{"formula": "orthorhombic MgGeN2", "sg": "Pna21", "case": "+1% biaxial strain in the (100) plane", "xc": "LDA", "longest N bond length in the first coordination shell [angstrom]": 2.100, "out-of-plane strain ε⊥ for the (100) orientation [%]": -0.750}
{"formula": "Al3TaO7", "sg": "#20", "xc": "r2SCAN", "remark": "doubtful: it includes the strain energy of another functional's geometry", "ΔEf [eV per atom]": -2.86}
{"formula": "NbCr2ZrP4", "sg": "#6", "case": "at 6 GPa", "xc": "LAK", "D(E) averaged from about 0.2 eV below to about 0.2 eV above EF [states/eV per atom]": 0.262, "DOS spin polarization near EF [%]": 44.54, "maximum spin magnetic moment on a single atom [μ_B]": 3.096}
{"formula": "tetragonal CuMnAs", "sg": "#129", "case": "(001) in-plane biaxial strain of -1.5%", "xc": "MACE-MPA-0 (machine-learned potential)", "average volume per atom [Å^3/atom]": 14.4}
{"formula": "Hf2GeO6", "sg": "#71", "xc": "r2SCAN", "crystal density [g cm⁻³]": 9.573, "average distance from each atom to its closest neighbor [angstrom]": 2.103, "lattice parameter a [angstrom]": 3.512, "unit cell dimension b [angstrom]": 4.958, "unit cell dimension c [angstrom]": 10.47, "average distance from the Ge site to its 8 nearest neighbors [angstrom]": 2.097}
{"formula": "SnS2", "sg": "I-42d", "xc": "PBE+D3(BJ)", "arithmetic mean of the Voigt and Reuss shear moduli [GPa]": 12.02, "E_Hill [GPa]": 29.98, "relative energy vs. the Fd-3m polymorph [meV/atom]": 109.0, "VRH Poisson's ratio": 0.247, "polycrystalline longitudinal sound velocity [km/s]": 3.059}
{"formula": "wurtzite AlSb", "sg": "P63mc", "case": "+0.8% biaxial strain in the (0001) plane", "xc": "PBEsol", "lowest optical phonon frequency at Γ (imaginary shown as negative) [cm^-1]": 44.22}
{"formula": "beta-H2NiO2", "case": "(0001) in-plane biaxial strain of -0.75%", "xc": "r2SCAN+rVV10", "net spin moment [Bohr magnetons per atom]": 0.40}
{"formula": "W2HfSnSe8", "sg": "#12", "case": "lattice parameters set to W2HfSnS8 values", "xc": "PBE", "theoretical bandgap energy [eV]": 0.00}
{"formula": "MgZnHgTe3", "sg": "#44", "xc": "PET-OMat-S (machine-learned potential)", "arithmetic mean of the Voigt and Reuss shear moduli [GPa]": 15.12, "E_Hill [GPa]": 39.86}
{"formula": "Hg4GaVO8", "sg": "#22", "xc": "PBE+D3(BJ)", "lattice parameter a [angstrom]": 6.747, "unit cell dimension b [angstrom]": 10.67, "unit cell dimension c [angstrom]": 11.78, "crystal density [g cm⁻³]": 8.233, "average distance from each atom to its closest neighbor [angstrom]": 1.888, "minimum first-shell distance around O [angstrom]": 1.726}
{"formula": "WTaN2", "sg": "#156", "case": "lattice parameters set to WMoN2 values", "xc": "PBEsol", "D(E) averaged from about 0.2 eV below to about 0.2 eV above EF [states/eV per atom]": 0.754}
{"formula": "ErSbO4", "sg": "#119", "xc": "PBEsol", "net spin moment [Bohr magnetons per atom]": 0.50}
{"formula": "orthorhombic tridymite (SiO2)", "sg": "C2221", "case": "+1% uniaxial strain along [010]", "xc": "PBE+D3", "CBM effective mass [m0]": 0.56, "lab value": "SiO2 (amorphous): electron mass 0.5 m_e (film, tunnelling effective mass, thermally grown thin oxide, Fowler-Nordheim tunnelling)"}
{"formula": "Co3Ir", "sg": "#25", "xc": "SevenNet-0 (machine-learned potential)", "ΔEf [eV per atom]": 0.04}
{"formula": "MoW3S2Se6", "case": "freestanding sheet, biaxially strained in plane by +2%", "xc": "PBE", "remark": "doubtful", "ionization potential (IP) [eV]": 5.47}